Compound & Symmetry & Method & Calculated energy gap [eV] \\
\hline
Ta2Al3C4 & P6_3/mmc, No. 194 & SCAN & 0.0 \\